r2SCAN gives Cd substituting for Mg in Ca2MgPt4Al3 [P-4m2] (1 in 4) a substitution energy of 0.76 eV.

HSE06 predicts that Sr2GeO4 [P21/c] has a lattice parameter a of 5.863 Å, a unit cell dimension b of 7.219 Å, a cell length c of 11.11 Å and a lattice angle β of the conventional cell of 116.9 °.

r2SCAN predicts that HfZrTiNi [I4/mmm] has a cell volume per atom of 17.8 Å³/atom.

r²SCAN+SOC gives BaRuZnP [P4/nmm] a calculated band-gap energy of 0.00 eV.